Calculated properties

At the r2SCAN level, a substitutional Nb impurity at the Ti site (14-fold site) in Ti2Sn (space group P63/mmc, no. 194) (1 of 24 replaced) shows a lattice constant a of 4.732 Å, a lattice constant c of 5.619 Å, a mean distance from the doped site to its 14 nearest neighbours of 3.030 Å and a change in volume per atom of 0.091 %.